Compound; Space group; System; Method; Result
monoclinic CoTe2 (1 0 0) surface; C2/m, No. 12; 9.6-Å-thick slab; DFT (r2SCAN); density of states within about 0.2 eV of the Fermi level 0.607 states/eV per atom
hexagonal Y3ZnGa3Ge2; P-62m, No. 189; -; vdW-DF2; density of states within about 0.2 eV of the Fermi level 0.367 states/eV per atom
monoclinic Zr2CoGe2 (0 1 0) surface; C2/m, No. 12; 3.9-Å-thick slab; DFT (r2SCAN); density of states within about 0.2 eV of the Fermi level 0.983 states/eV per atom
MgIn3Sn2; Cmmm; -; optB88-vdW; density of states within about 0.2 eV of the Fermi level 0.437 states/eV per atom
WMoGe2Si2; P4/mmm; -; DFT (PBEsol); "density of states within about 0.2 eV of the Fermi level 0.145 states/eV per atom; shear modulus (Hill average) 170.2 GPa; Young's modulus (Hill average) 400.0 GPa; elastic constant C11 387.1 GPa; elastic constant C12 120.9 GPa; elastic constant C13 95.29 GPa"
monoclinic Pd5Se (0 1 0) surface; C2/m, No. 12; 10.8-Å-thick slab; hybrid DFT (HSE06); density of states within about 0.2 eV of the Fermi level 0.569 states/eV per atom
cubic WIr3 (1 1 1) surface; Pm-3m, No. 221; 4.5-Å-thick slab; DFT (r2SCAN); density of states within about 0.2 eV of the Fermi level 1.107 states/eV per atom
Sc4ZrRh5; P4/mmm; (110) surface, 6.8 Å film; optB88-vdW; density of states within about 0.2 eV of the Fermi level 0.644 states/eV per atom